Computed values

Q: What does DFT-PBEsol give for Ba$_2$Ca$_2$Ag$_4$BiSb$_3$ (Cm)?
A: The calculated band gap is 0.00 eV.

Q: What does PET-OMat-S (machine-learned potential) give for cubic Laves phase NbCo$_2$?
A: The enthalpy of formation is -0.15 eV/atom.
Measurements on it find a formation enthalpy of -13.7 kcal/mol (298 K).

Q: What does HSEsol give for Co5PbGe (P4/mmm)?
A: The calculated band gap is 0.00 eV.

Task: estimate the PET-OMat-S (machine-learned potential) result for BiCsSe2 (R-3m).
Answer: modulus of rigidity (Hill average) 14.94 GPa, aggregate Young's modulus Y (VRH) 38.51 GPa, elastic stiffness constant C$_{11}$ 53.62 GPa, elastic stiffness constant C$_{12}$ 14.20 GPa, elastic stiffness constant C$_{13}$ 21.95 GPa and elastic stiffness constant C$_{33}$ 50.27 GPa

Task: estimate the PET-OMat-S (machine-learned potential) result for Cs$_2$CdClI$_3$ (Immm).
Answer: bulk modulus B$_0$ 12 GPa

Q: What does DFT-HSE06 give for MgCd$_3$Zn$_2$S$_6$ (P3m1)?
A: The electron band mass is 0.21 m_0.

Task: estimate the DFT-r2SCAN result for ordered Mg$_{0.25}$Hg$_{0.75}$Se$_{0.5}$Te$_{0.5}$ (Cmm2) (at the lattice parameters of MgCd$_3$Se$_2$Te$_2$).
Answer: mean NN distance 2.673 Å and mean Hg-site bond distance (CN = 4) 2.757 Å

Task: estimate the rev-vdW-DF2 result for selenium (Se) (C2/c).
Answer: directionally averaged hole effective mass (harmonic mean) 0.912 m_0
In the lab, Se (trigonal, P3121) shows a hole mass of 1.4 m_e (density-of-states).

Task: estimate the r2SCAN+D3(BJ) result for Zr2NbWS8 (Imm2).
Answer: atomic volume 20.6 Å³/atom

Task: estimate the MGGAC result for coesite (SiO2) (C2/c) (-1.6% uniaxial strain along [001]) (remark: doubtful: a label or description may not fit the structure that was computed).
Answer: calculated band gap 7.04 eV
Experiment gives unstrained SiO2 (phase not stated) a band gap of 9.0 eV (indirect).

Task: estimate the DFT-PBEsol result for Fe$_3$Co$_2$Al$_3$ (R3m).
Answer: enthalpy of formation -0.37 eV/atom

Q: What does vdW-DF2 give for ordered Cd$_{0.5}$Hg$_{0.5}$Se$_{0.5}$Te$_{0.5}$ (Pmm2) ((010) in-plane biaxial strain of +1%)?
A: The atomic volume is 36.8 Å³/atom.

Task: estimate the SevenNet-0 (machine-learned potential) result for Hf$_5$C$_4$S (R$\bar{3}$m).
Answer: atomic volume 13.4 Å³/atom

Task: estimate the SOGGA11 result for In$_6$PAs$_5$ (C222) ((100) in-plane biaxial strain of +2%).
Answer: ΔE vs. the undeformed cell 3.360 meV/atom and average in-plane normal stress (+ tensile, − compressive) 0.979 GPa

Q: What does DFT-r2SCAN give for Ni$_3$Au$_3$Sn$_2$ (Pm) ((001) in-plane biaxial strain of -0.8%)?
A: The calculated band gap is 0.00 eV.

Q: What does PET-OMat-S (machine-learned potential) give for Co$_2$CuIn$_2$ (I4/mmm) (uniaxial strain ∥ [100]: -1.2%)?
A: The atomic volume is 15.3 Å³/atom.